Calculated properties

Task: estimate the G0W0@ωB97X-D3(BJ)//ωB97X-D3(BJ) result for gaseous Mo(CO)4(NH3) (name: amminetetracarbonylmolybdenum) (remark: not checked against measurements).
Answer: vertical ionization energy from occupied level 13 (counted from the HOMO, degenerate levels as one) 18.5 eV, vertical ionization energy from occupied level 14 (counted from the HOMO, degenerate levels as one) 29.6 eV, vertical ionization energy from occupied level 15 (counted from the HOMO, degenerate levels as one) 33.0 eV and vertical ionization energy from occupied level 16 (counted from the HOMO, degenerate levels as one) 34.0 eV